Bi2Te (space group P-3m1) / DFT-r2SCAN / density: 8.33 g/cc / formation energy with respect to competing phases: 5 meV atom⁻¹ / cohesive energy E_c: 2.43 eV atom⁻¹ / density of states at the Fermi level: 0.04 per eV per atom
LiCuZrI6 (space group P3) / r2SCAN+D4 / density: 4.83 g/cc / formation energy with respect to competing phases: 22 meV atom⁻¹